First-principles data

Li3SbO4 (P2/c)
functional: DD-r²SCANH with spin-orbit coupling
minimum direct energy gap less the fundamental gap with the dielectric-dependent hybrid DD-r²SCANH: 0.14 eV

orthorhombic Mo2BeB (No. 38)
functional: phonons alone in r²SCAN, at 300 K
r2SCAN electron mean free path at room temperature, including any spin-orbit correction: 6.8 nm
phonon contribution to the electrical resistivity at room temperature at the r2SCAN level, with any spin-orbit coupling (SOC) correction included: 15.29 uOhm cm

LiLaTiO4 (P4/nmm)
functional: HSE06
formation energy per atom: -3.2 eV atom⁻¹

monoclinic La2GaN3 (No. 15)
functional: Boltzmann equation in r²SCAN
coherence fraction κC/(κP + κC) at room temperature from r2SCAN BTE calculations: 16.03 %
lattice thermal conductivity anisotropy ratio κ_max/κ_min at room temperature (BTE, r2SCAN): 1.06
lattice thermal conductivity along the least conductive direction at room temperature (r2SCAN): 2.65 W m-1 K-1
mean fractional phonon linewidth at room temperature from r²SCAN Boltzmann transport calculations: 2.83 %
BTE-calculated mean phonon thermal conductivity κph at room temperature using the r²SCAN functional: 2.73 W m-1 K-1

AgCd2AlTe4 (I-4)
functional: r2SCAN
mass per unit volume: 5.49 g/cm³
energy relative to the most stable decomposition products: 6 meV/atom
cohesive energy: 2.71 eV atom⁻¹

cubic CaBi3 (No. 221)
functional: Eliashberg theory (on r²SCAN's linear response, with PBEsol's spin-orbit correction)
clean-limit coherence length (r2SCAN, with any SOC correction): 66 nm
λ⟨ω²⟩: 52.8 meV²
logarithmic average phonon frequency ω_log in r2SCAN, including any spin-orbit correction: 4.8 meV

CuIn5Te8 (C2)
functional: r²SCAN+rVV10
volume per atom: 34 Å3/atom

CaAuP (P63/mmc), (10-13) surface
functional: r2SCAN
work function Φ: 2.8 eV

tetragonal Ba2ZrS4 (No. 138), temperature: 300
functional: Boltzmann equation in r²SCAN+rVV10
mean fractional phonon linewidth at room temperature from r²SCAN Boltzmann transport calculations: 8.51 %

trigonal K2Ga2Sb2O7 (No. 164)
functional: DD-r²SCANH with spin-orbit coupling
minimum direct energy gap less the fundamental gap with the dielectric-dependent hybrid DD-r²SCANH: 0.33 eV

rhombohedral ZnAlAsS (No. 160), temperature: 900, carriers: electrons, doping: 19
functional: AMSET, without screening, in r²SCAN with spin-orbit coupling
n-type carrier mobility at 900 K computed with AMSET: 60 cm² V⁻¹ s⁻¹
thermoelectric power from AMSET for 10¹⁹ electrons/cm³ at 900 K: -250 uV/K
maximum n-type power factor at 900 K (AMSET): 7.3 μW/(cm K²)

tetragonal AgMg2GaTe4 (No. 121), temperature: 300, grain: 2
functional: r²SCAN+rVV10
lattice thermal conductivity along the most conductive direction at room temperature (BTE, r2SCAN): 2.60 W m-1 K-1
Tr(κL)/3 of the isotopically pure material at room temperature (BTE, r2SCAN functional): 2.59 W m-1 K-1
r2SCAN BTE 4ph share of heat-carrying phonon scattering at room temperature: 23.6 %
Λ at κ_cum/κL = 0.5 (r2SCAN phonon BTE, 300 K): 82.8 nm
a-axis lattice thermal conductivity at room temperature (r2SCAN, phonon BTE): 2.60 W m-1 K-1
b-axis κl at room temperature obtained by solving the BTE with the r²SCAN functional: 2.60 W m-1 K-1